amorphous In-Zn mixed oxide with a molar In-to-Zn ratio of 1:1, In atom (bonded to 5 O at 2.08 to 2.27 Å), non-defective cell, melt-quench realization 6 / r²SCAN with semicore states (remark: such values missed their lab check, which had only other elements; a learned potential made the glass) / ¹¹⁵In C_Q: -177 MHz
monoclinic GaInO4Zn (P2/m), O monovacancy (VO), Ga and Zn ordered in rows, charge +1, spin 1/2, on the O site with 3 In and 1 Zn at a mean 2.12 Å, about Cs symmetry, nucleus: Ga with 5 O at 1.86 to 2.13 Å, 3.59 Å from the atom with the most spin, mean of 2 alike / r²SCAN on HSE06 geometries (remark: this charge is never the stable one; the isotropic part lacks core polarization; in a test radical the isotropic part was over 25% off the all-electron value) / A_iso(⁶⁹Ga): 58.3 MHz / b(⁶⁹Ga) (axial hf term, A∥ = a + 2b): 1.33 MHz
zinc-blende AlAs (F-43m), Sn migration by the vacancy mechanism, path: the lowest for long-range travel, on Al's site, paired with a vacancy of Al, charge -2 / GGA-PBEsol (remark: not checked against measurements) / migration energy: 1.72 eV
substitutional Zn on the Ta site in amorphous TaB2, site-averaged / PBEsol on r²SCAN geometries (remark: not checked against measurements; a learned potential made the glass; only 1 site gave a value; sites were chosen for an easy hop of the host's atom) / ΔEa vs Ta self-diffusion, vacancy hop (barrier difference − binding): -2.15 eV
CO2 adsorption complex on clean Pd(111), intact molecule, surface coverage 0.95 nm^-2 / vdW-DF2 (remark: the same calculation in r2SCAN+rVV10 missed its lab check) / adsorption energy (negative if bound): -0.18 eV
Pca2_1 Hf0.5Zr0.5O2:(La,Gd) with 6.25% La and 6.25% Gd on the cation sublattice and 3.12% charge-compensating V_O on the O sublattice, zero pressure, one Hf14Zr14La2Gd2O62 SQS / GGA-PBEsol / mean static k value at fixed strain: 25.8 / static dielectric tensor component ε11 at fixed strain, with 1 along the long axis a: 22.6 / ε22^S (static): 26.8 / ε33^S (static, polar axis c): 27.9
CHNH* dissociation to HCN* + H* on the (110) face of Al-terminated D0₂₃ (ZrAl3-type) ZrAl3 / rev-vdW-DF2 (remark: not checked against measurements) / reaction energy with each species adsorbed separately: 0.13 eV
H-covered diamond(001)-2×1, reaction Cl(g) + H* → HCl(g) (abstraction by a radical) at a surface C atom, 1.01 nm² surface cell / HSE06-D3(BJ)//r²SCAN+rVV10 with a CCSD(T) cluster correction (remark: not checked against measurements) / E_rxn (separated products vs. separated reactants): 0.24 eV
the third transition state in the aqueous cleavage of the Si-O bond of Si(OH)2F-OSi(OH)3 (a cluster model of SiO2) by acid hydrolysis with H3O⁺, 2 further explicit waters, etchant at 1 mol/L, associative path; at this point: Si-O breaks and H transfer / B3LYP-D4/C-PCM / Si–O distance to the leaving group: 2.049 Å / imaginary-mode frequency νi (magnitude): 320 cm-1
the aqueous equilibrium [Ge(OH)4] + C6H6O3 ⇌ [Ge(C6H5O3)(OH)3(H2O)], ligand, in any protonation state: maltolate / LC-ωPBE-D3(BJ)/SMD//B3LYP-D4 with no outer waters (remark: not checked against measurements, and ωB97M-V/SMD's mean absolute error on binding constants is 9.3 log units) / log K value for the reaction at 25 °C: -2.9
m-O2Zr, C–Ga defect pair (CO–GaZr), charge +2, spin 1/2, on the O site with 3 Zr at a mean 2.09 Å, about C1 symmetry, nucleus: Ga with 1 C at 1.90 Å and 4 O at 1.93 to 2.04 Å, part of the defect, 1.9 Å from the atom with the most spin / HSE (remark: the isotropic part lacks core polarization) / smallest-magnitude principal value of the ⁶⁹Ga hyperfine tensor: 291 MHz / ⁶⁹Ga principal hyperfine coupling constant (second largest in magnitude): 294 MHz / ⁶⁹Ga A-tensor eigenvalue of largest magnitude: 337 MHz
InP (F-43m), P vacancy at the In core of the perfect 60° dislocation, Burgers vector 1/2⟨110⟩, line along ⟨110⟩, glide plane (111), core structure: glide set, with a 5/7 ring and a single period, one defect per 16.7 Å of line / r²SCAN (remark: not checked against measurements; includes the potential of a charged line, which depends on the cell) / Fermi level above the bulk VBM at which the defect at the core changes between charge states +1 and -1: 0.43 eV
amorphous In-Ga mixed oxide with a molar In-to-Ga ratio of 1:1, O atom (neighbours Ga at 1.95 Å (which has 5 O), Ga at 2.11 Å (4 O), In at 2.18 Å (4 O), In at 2.32 Å (6 O); 2.69 Å from the defect) at an O vacancy with one H 3.1 Å away (charge 0; as H on metal; the missing O was bonded to 1 In and 2 Ga; the metals nearest to the vacant site are Ga at 1.9 Å, Ga at 2.2 Å, In at 2.2 Å, Ga at 2.6 Å and Ga at 3.5 Å) / LAK on r²SCAN geometries (remark: a learned potential made the glass; it may ionize in a larger cell; this form is never the stable one in HSE06) / local s spin magnetization inside the PAW sphere: 0.013 electrons / p spin population ρp inside the atom's PAW sphere: 0.088 electrons
HCOOH adsorbed on Ir(111) precovered with 1.9 acac per nm², 1.61 nm² cell, acac: acetylacetonate / RPBE//rev-vdW-DF2 (remark: the same calculation in rev-vdW-DF2 missed its lab check on clean surfaces) / adsorption energy E_ads (negative = bound): 0.06 eV
Ruddlesden-Popper Sr4Ti3O10 with 2 Pb for Sr in 2 formula units, lowest arrangement found, stress-free, space group P-1, the ideal Ruddlesden-Popper cell's axes a ≤ b, single domain at 0 K and fixed strain / DFT-LDA (remark: the same calculation in r2SCAN+rVV10 missed its lab check; functionals disagree on whether it's polar) / relative permittivity εr in the a direction from the D–E chord between ±1 MV/cm: 139 / change in a-axis polarization from 0 to 1 MV/cm: 12.22 μC/cm² / a-axis stored energy density U at 1 MV/cm: 5.33 J/cm³
H3O⁺-assisted cleavage of the Si-H bond of Si(OH)3-H by HF in aqueous solution, associative reaction path, 1 M etchant as a preformed complex, 3 added explicit waters / ωB97M-V/C-PCM//B3LYP-D4 (remark: this method missed its lab check) / relative Gibbs energy of the pre-reactive complex (25 °C, separated reactants as zero): 27.9 kJ/mol / Gibbs free energy difference ΔG at 25 °C of transition state 1 (Si-F formation accompanied by H transfer) with respect to the sum of the isolated reactants: 70.8 kJ/mol / free energy of the adduct intermediate relative to the isolated reactants at 25 °C: 53.8 kJ/mol / Gibbs free energy of TS2 (Si–H bond cleavage with H transfer) relative to the separated reactants at 25 °C: 75.4 kJ/mol / Gibbs free energy change from the separated reactants to the product complex at 25 °C: -90.1 kJ/mol
amorphous 3:2:1 indium-gallium-zinc oxide, In atom (bonded to 5 O; to 6 O without the defect; 2.56 Å from the defect) at an O vacancy (charge 0; the missing O was bonded to 3 In and 1 Ga; nearest metals Ga at 1.6 Å, In at 2.0 Å, In at 2.6 Å, In at 2.6 Å and In at 3.6 Å) / HSE06 on r²SCAN geometries (remark: such values missed their lab check, which had only other elements; a learned potential made the glass) / ¹¹⁵In C_Q: 217 MHz
amorphous Si-O-C network in which 9% of the atoms are C and none are H (model stoichiometry Si42C10O64), reaction Si-C + HCl → Si-Cl + H-C of one molecule with one Si-C bond, for one 1.88 Å bond picked to give a low-energy transition state, where C bonded to 4 Si (at 87°, 109° and 139° to the bond) is displaced from Si bonded to 2 O and 2 C / r²SCAN+rVV10 (remark: not checked against measurements; the glass is a bond-switching model) / E(pre-reaction complex) − E(empty glass) − E(free molecule): -0.44 eV
amorphous In-Zn mixed oxide with a molar In-to-Zn ratio of 1:5, O atom (neighbours Zn at 2.02 Å (which has 5 O), Zn at 2.05 Å (5 O), In at 2.20 Å (6 O), In at 2.26 Å (5 O)), no defects, quench #2, broadening = 1 eV, energy calibrated to expt. ZnO peak / r²SCAN with half a core hole (remark: such values missed their lab check; a learned potential made the glass) / O K-edge XANES onset energy at σ = 0.25 Mb: 531.11 eV / centroid energy of the O K-edge absorption spectrum between 528 and 548 eV: 538.51 eV / position of the 1st of 2 absorption peaks at the O K edge: 534.2 eV / absorption peak position E_peak at the O K edge (peak 2 of 2): 539.2 eV
Cu (Fm-3m), cleavage through a sheet of S on Cu sites in the (100) plane, 3.92 S per nm² or 1 per 4 primitive cells of the plane, neutral cell, cut between atomic planes 1.79 Å apart / r²SCAN (remark: not checked against measurements) / change in rigid work of separation per S atom relative to the pure crystal: -1.37 eV / maximum traction under rigid separation: 17.2 GPa / relative change in peak traction with respect to the pure crystal: -26.8 %
luzonite-type AlAs4Ga3, substitutional Pb on the Ga site (PbGa), ordered phase of the alloy / HSE (remark: this method missed its lab check) / maximum stable charge state, q_max: 1 e
amorphous In-Ga-Zn oxide (In:Ga:Zn = 5:1:6), O atom (bonded to 1 In, 1 Ga and 2 Zn; 2.19 Å from the defect) at interstitial H (charge +1; as a hydroxyl; nearest metals Zn at 2.4 Å, Ga at 2.6 Å, Zn at 2.6 Å, Zn at 2.7 Å and In at 2.8 Å) / HSE06 on r²SCAN geometries (remark: such values missed their lab check; a learned potential made the glass) / nuclear quadrupole coupling constant C_Q of ¹⁷O: -3.20 MHz
Zn interstitial in a-Ru50Ti50, initial guess: largest voids, structure relaxed, mean across sites / r²SCAN (remark: this method missed its lab check; a learned potential made the glass; some hops don't start from their lowest state; single hops understate the barrier to diffusion) / Em of the easiest single hop: 1.00 eV
clean (2×2) adatom-reconstructed Si(111) surface, with rest atoms, after uptake of 11.7 I atoms/nm², reaction I(g) → I(surface), 1.53 nm² surface cell / HSE06//r²SCAN+rVV10 (remark: r2SCAN+rVV10 missed its lab check on metals; a rebuilt layer, which a real surface needn't reach) / avg. reaction energy, zero to current coverage: -1.94 eV